compound; system; theory; remark; result
anatase TiO2(101) after O-to-Br exchange of 1.7 O atoms/nm² (2 Br per O removed), starting from the clean surface; reaction O(surface) + Br2(g) → 2 Br(surface) + 1/2 O2(g), A = 1.16 nm² per surface cell; rev-vdW-DF2//r2SCAN+rVV10; not checked against measurements; mean reaction energy between zero coverage and this coverage 0.62 eV
Si0.5Ge0.5(100)-(2×1), with one H on each dimer atom, after adsorbing 19.6 O per nm²; reaction H2O(g) → O(surface) + H2(g), 1.23 nm² cell; rev-vdW-DF2//r2SCAN+rVV10; "r2SCAN+rVV10 missed its lab check on metals; a rebuilt layer, which a real surface needn't reach; one random arrangement of the alloy"; mean reaction energy between zero coverage and this coverage -1.19 eV
pristine monoclinic ZrO2(-111) slab after adding 5.3 HCl per nm² as adsorbate; reaction HCl(g) → HCl(surface, split or whole), A = 1.33 nm² per surface cell; RPBE//r2SCAN+rVV10; "not checked against measurements; a rebuilt layer, which a real surface needn't reach"; "mean reaction energy between zero coverage and this coverage -0.86 eV; average reaction energy from 3.0 per nm² to this coverage -0.67 eV"
initially clean Al(111) after adsorption of 1.2 S atoms per nm²; reaction 1/2 S2(g) → S(surface), A = 0.83 nm² per surface cell; r2SCAN+rVV10; this method missed its lab check; mean reaction energy between zero coverage and this coverage -2.76 eV
initially bare β-Si3N4(10-10), after replacing 3.0 N per nm² by 3 Cl each; reaction N(surface) + 3 HCl(g) → 3 Cl(surface) + NH3(g), 1.32 nm² cell; RPA@PBEsol//r2SCAN+rVV10; "not checked against measurements; a rebuilt layer, which a real surface needn't reach; this coverage is unstable against its neighbours, or a lower structure was missed"; mean reaction energy between zero coverage and this coverage -3.74 eV
amorphous HfO2 surface with a starting OH density of 6.7 nm⁻², of which 3.3 nm⁻² has been replaced by bromine; reaction OH(surface) + 1/2 Br2(g) → Br(surface) + 1/2 O2(g) + 1/2 H2(g), A = 1.20 nm² per surface cell; r2SCAN+rVV10; "not checked against measurements; a rebuilt layer, which a real surface needn't reach; one patch of a glass that a learned potential made"; mean reaction energy between zero coverage and this coverage 1.49 eV
(0001) surface of GaN, three quarters of its topmost gallium atoms capped by OH and the remainder by H2O, after exchanging 8.6 OH per square nanometer for fluorine; reaction OH(surface) + HF(g) → F(surface) + H2O(g), A = 1.05 nm² per surface cell; HSE06//r2SCAN+rVV10; "not checked against measurements; the polar slab has an unscreened field; the starting surface has a lower form"; "mean reaction energy between zero coverage and this coverage -0.24 eV; average reaction energy from 5.7 per nm² to this coverage -0.10 eV"
initially clean NiSi(010) (Pnma setting, b the shortest axis) after adsorption of 14.2 Cl/nm²; reaction 1/2 Cl2(g) → Cl(surface), A = 1.13 nm² per surface cell; r2SCAN+rVV10; "not checked against measurements; a rebuilt layer, which a real surface needn't reach; the starting surface has a lower form"; "mean reaction energy between zero coverage and this coverage -1.85 eV; average reaction energy from 10.6 per nm² to this coverage -1.21 eV"
initially bare Ru(0001), after adsorbing 1.3 H per nm²; reaction H(g) → H(surface), 0.76 nm² cell; rev-vdW-DF2//r2SCAN+rVV10; r2SCAN+rVV10 missed its lab check; mean reaction energy between zero coverage and this coverage -3.02 eV
AlN(10-10), with one OH on each top Al and one H on each top N, after adsorbing 8.6 HF per nm²; reaction HF(g) → HF(surface, split or whole), A = 0.93 nm² per surface cell; rev-vdW-DF2//r2SCAN+rVV10; "not checked against measurements; a rebuilt layer, which a real surface needn't reach; the starting surface has a lower form"; "mean reaction energy between zero coverage and this coverage -1.90 eV; average reaction energy from 6.5 per nm² to this coverage -1.54 eV"
initially clean InP(110) after adsorption of 8.2 H atoms per nm²; reaction 1/2 H2(g) → H(surface), A = 1.47 nm² per surface cell; (RPA+rSE)@PBEsol//r2SCAN+rVV10; r2SCAN+rVV10 missed its lab check on metals; mean reaction energy between zero coverage and this coverage -0.17 eV
rearranged form of amorphous InGaZnO4 with OH, after replacing 3.4 OH per nm² by Br; reaction OH(surface) + HBr(g) → Br(surface) + H2O(g), 1.16 nm² cell; RPA@PBEsol//r2SCAN+rVV10; "not checked against measurements; a rebuilt layer, which a real surface needn't reach; one patch of a glass that a learned potential made"; mean reaction energy between zero coverage and this coverage -0.78 eV
Si(111):H, one H on each top Si atom, after substituting I for 7.8 H per nm²; reaction H(surface) + 1/2 I2(g) → I(surface) + 1/2 H2(g), A = 1.15 nm² per surface cell; rev-vdW-DF2//r2SCAN+rVV10; r2SCAN+rVV10 missed its lab check on metals; mean reaction energy between zero coverage and this coverage -0.68 eV
initially bare TiN(100) after substitution of 1.4 N per nm², each by 3 Cl; reaction N(surface) + 3/2 Cl2(g) → 3 Cl(surface) + 1/2 N2(g), A = 0.71 nm² per surface cell; rev-vdW-DF2//r2SCAN+rVV10; not checked against measurements; mean reaction energy between zero coverage and this coverage -4.99 eV
initially bare GaAs(110), after adsorbing 8.9 Cl per nm²; reaction 1/2 Cl2(g) → Cl(surface), 1.35 nm² cell; HSE06//r2SCAN+rVV10; "r2SCAN+rVV10 missed its lab check on metals; a rebuilt layer, which a real surface needn't reach"; "mean reaction energy between zero coverage and this coverage -1.59 eV; average reaction energy from 5.9 per nm² to this coverage -1.22 eV"
initially clean Mo(110) after adsorption of 7.2 S atoms per nm²; reaction H2S(g) → S(surface) + H2(g), A = 0.84 nm² per surface cell; r2SCAN+rVV10; this method missed its lab check; mean reaction energy between zero coverage and this coverage -3.00 eV